We ran DFT-r2SCAN on the (100) face of NbNiAl2 intermetallic (I-4m2) (3.8 Å thick layer) and found that its density of states within about 0.2 eV of the Fermi energy is 0.484 states/eV per atom. We ran DFT-PBEsol on palladium incorporated on the rhodium sublattice (PdRh) in BaRh2In9 intermetallic (P6/mmm) (1 of 4 replaced) and found that its density of states within about 0.4 eV of the Fermi energy is 0.355 states/eV per atom. When carbon incorporated on the nitrogen sublattice (CN) (1-fold site) in LiN3 (lithium nitride) (R-3m) (1 of 24 replaced) is calculated with rSCAN (remark: doubtful: it includes the strain energy of another functional's geometry), the substitution energy E_sub is 2.71 eV. When a film, in (11-20) orientation, of CGe4 (t_film ≈ 7 Å, surface ∥ parent {110}_cubic, outermost Ge → Sn) is calculated with DFT-r2SCAN, the computed Eg is 0.00 eV. When a neutral O interstitial in RuRh4 (C2/m) (30-atom cell) is calculated with DFT-HSE06, the density of states within about 0.4 eV of the Fermi energy is 0.856 states/eV per atom. We ran HISS+SOC on the (010) face of ordered CdS0.4Se0.2Te0.4 (Cm) (6.5 Å thick layer) and found that its computed Eg (direct) is 2.595 eV. When indium incorporated on the aluminum sublattice (InAl) in FeGa4Al intermetallic (I4/mcm) (1 of 4 replaced) is calculated with PET-OMat-S (machine-learned potential), the substitution energy E_sub is 0.93 eV. When P substituting for O (site 4 of 8) in HfTa2TiO8 (Cm) (1 in 24) is calculated with DFT-r2SCAN, the density of states within about 0.4 eV of the Fermi energy is 0.232 states/eV per atom. We ran DFT-PBEsol on a film, in (11-20) orientation, of In2AuCoSb2 (indium gold cobalt antimonide) (with a thickness of about 9 Å, orientation given in the ordered crystal's own axes) and found that its length of lattice vector a is 7.704 Å, its cell length b is 8.073 Å, its average distance from each atom to its closest neighbor is 2.591 Å and its thickness excluding van der Waals radii is 6.934 Å. When Ba substituting for Y (site 2 of 2) in CaY2ZrO6 (R3) (1 in 8) is calculated with optB88-vdW, the total spin moment per cell is 1 μB and the max. atomic spin moment ms is 0.118 μB. We ran PET-OMat-S (machine-learned potential) on K substituting for Ba in Ba3Mg4Zn4 (I-42m) (1 in 9) and found that its substitution energy E_sub is 0.88 eV. When a film, in (10-10) orientation, of Hf6AgSb2 (hafnium silver antimonide) (slab thickness of about 13 Å, indexed in the ordered cell, Hf atoms nearest the surface replaced with Sc) is calculated with DFT-PBEsol, the density of states within about 0.2 eV of the Fermi energy is 0.958 states/eV per atom. When Br substituting for S in a sheet of HfSTe (8.33% Br) is calculated with DFT-PBEsol, the vacuum work function is 4.76 eV. We ran mBEEF on Zn2AlInN2O2 (Pc) (remark: doubtful: it includes the strain energy of another functional's geometry) and found that its E_form is -1.19 eV atom⁻¹. When SSe3SnTa (Pm) is calculated with HSEsol, the density of states within about 0.2 eV of the Fermi energy is 0.328 states/eV per atom. When the (110) face of ZrRuSb (zirconium ruthenium antimonide) (F-43m) (6.6 Å thick layer) is calculated with DFT-r2SCAN, the density of states within about 0.2 eV of the Fermi energy is 1.035 states/eV per atom. When bismuth incorporated on the silicon sublattice (BiSi) in Ba2CuO7Si2 (P-42_1m) (1 of 8 replaced) is calculated with DFT-PBEsol, the total spin moment per cell is 5 μB and the max. atomic spin moment ms is 0.637 μB. We ran DFT (LDA) on Co substituting for Al in AlB2 (P6/mmm) (1 in 18) (remark: doubtful) and found that its density of states within about 0.4 eV of the Fermi energy is 0.148 states/eV per atom and its total spin moment per cell is 1.484 μB. When the (001) face of AgCuAu2Sn2 intermetallic (Immm) (20.3 Å thick layer) is calculated with rev-vdW-DF2 (remark: doubtful), the density of states within about 0.2 eV of the Fermi energy is 0.371 states/eV per atom. When a neutral yttrium vacancy (VY) in Y3NiZn2Al3 intermetallic (P-62m) (27-site supercell) is calculated with DFT-PBEsol, the density of states within about 0.4 eV of the Fermi energy is 0.699 states/eV per atom. We ran DFT-HSE06 on yttrium incorporated on the barium sublattice (YBa) (10-fold site) in Ba4Br6O (P6_3mc) (1 of 16 replaced) and found that its substitution energy E_sub is 2.60 eV. We ran DFT-r2SCAN on gallium incorporated on the germanium sublattice (GaGe) (site 2 of 5) in Ge5SiSn6 (P3m1) (1 of 15 replaced) and found that its length of lattice vector a is 4.284 Å, its unit-cell parameter c is 21.55 Å, its average bond length at the dopant site (4 nearest neighbors) is 2.579 Å and its relative change in mean atomic volume is -0.405 %. We ran DFT-PBEsol on ordered Mg0.2Hg0.4Zn0.4Te (I-4m2) and found that its θD from elastic constants is 170.6 K. We ran GAM on a neutral bromine vacancy (VBr) (site 2 of 2) in CuMnBr6 (copper manganese bromide) (C2/m) (24-site supercell) and found that its density of states within about 0.4 eV of the Fermi energy is 0.724 states/eV per atom, its spin polarization near EF is 41.54 %, its total spin moment per cell is 7.046 μB and its max. atomic spin moment ms is 3.890 μB. When the (110) face of BaPdIn intermetallic (P2_13) (10.1 Å thick layer) is calculated with DFT-PBEsol, the vacuum work function is 2.62 eV. We ran DFT-HSE06 on the (010) face of Bi5La6Sb (C2/m) (20.8 Å thick layer) and found that its density of states within about 0.2 eV of the Fermi energy is 0.149 states/eV per atom. We ran DFT (LDA) on the (100) face of ScRuNiSi2 (scandium ruthenium nickel silicide) (I-4m2) (11.5 Å thick layer) (remark: doubtful: it includes the strain energy of another functional's geometry) and found that its surface energy σ is 2.39 J/m². When chlorine incorporated on the sulfur sublattice (ClS) (next to 1 Ti) in S6Se4Sn3Ti2 (P-1) (1 of 12 replaced) is calculated with r2SCAN+rVV10, the density of states within about 0.4 eV of the Fermi energy is 0.128 states/eV per atom. We ran vdW-DF on Ca2Ir3ZnGa4 intermetallic (P-4m2) and found that its density of states within about 0.4 eV of the Fermi energy is 0.463 states/eV per atom. We ran DFT-r2SCAN on the (110) face of Ti2NbSn intermetallic (Ama2) (10.7 Å thick layer) and found that its average distance from each atom to its closest neighbor is 2.682 Å, its height difference between the highest and lowest nuclei in the film is 9.198 Å and its shortest interatomic contact is 2.555 Å. When arsenic incorporated on the tin sublattice (AsSn) (site 2 of 3) in Pd5Sn7 intermetallic (I4mm) (1 of 21 replaced) is calculated with HSEsol, the density of states within about 0.4 eV of the Fermi energy is 0.305 states/eV per atom. We ran DFT-r2SCAN on the (010) face of Sc6Au5Ag intermetallic (Cmmm) (21.5 Å thick layer) and found that its vacuum work function is 3.68 eV.